Q: What does PW91 give for the (010) surface of monoclinic calcium diantimonide [#11] (6.4 Å film)?
A: The work function is 4.09 eV.

Task: estimate the DFT (PBEsol) result for the (010) surface of orthorhombic CoNiGeSi [#26] (17.4 Å film).
Answer: work function 4.43 eV

Q: What does r2SCAN meta-GGA give for the (010) surface of monoclinic barium diazenide [#15] (8.7 Å film)?
A: The work function is 1.63 eV.

Q: What does DFT (PBE) give for the (100) surface of orthorhombic TaWO$_{4}$ [#65] (3.5 Å film)?
A: The work function is 5.93 eV.

Task: estimate the r2SCAN meta-GGA result for a sheet of TiSnSe4 [Pmn21] (4 layers).
Answer: work function 5.98 eV

Task: estimate the r2SCAN+D3(BJ)-ATM result for the (001) surface of orthorhombic ordered Hf$_{0.5}$Ti$_{0.5}$N [#59] (5.3 Å film).
Answer: work function 3.96 eV

Task: estimate the DFT (PBE) result for Sb replacing S (site 1 of 2) in a sheet of ordered GeS$_{0.5}$Se$_{0.5}$ (12.5% Sb).
Answer: work function 4.34 eV

When In (I4/mmm) is measured, the work function is 4 eV.
Q: What does SCAN give for the (10-10) surface of In [P63/mmc] (14.5 Å film)?
A: The work function is 3.99 eV.

Q: What does DFT (PBE) give for the (010) surface of monoclinic Te$_{2}$As$_{2}$S [#12] (5.8 Å film)?
A: The work function is 4.64 eV.

In the lab, Mn (I-43m) shows a work function of 4.14 eV (contact potential).
Q: What does DFT (PBEsol) give for the (001) surface of cubic elemental manganese [#225] (3.5 Å film) (remark: doubtful)?
A: The work function is 4.08 eV.

Q: What does DFT (PBE) give for a (111) film of Ni (about 12 Å thick, with Cu for the outermost Ni)?
A: The work function is 4.90 eV.

Q: What does PW91 give for the (100) surface of tetragonal tin monophosphide (11.6 Å film)?
A: The work function is 4.69 eV.

Q: What does DFT (PBE) give for a (10-10) film of Ti (about 13 Å thick)?
A: The work function is 3.89 eV.

Q: What does DFT-LDA give for a (10$\bar{1}$0) slab of PtSn (about 7 Å thick)?
A: The work function is 4.53 eV.

Q: What does r2SCAN meta-GGA give for a free-standing 2D crystal of Hf$_{3}$S$_{2}$Se$_{2}$Te$_{2}$ (remark: doubtful)?
A: The work function is 4.87 eV.

Q: What does DFT (PBEsol) give for the (11-20) surface of TaWC [P3m1] (7.7 Å film)?
A: The work function is 4.02 eV.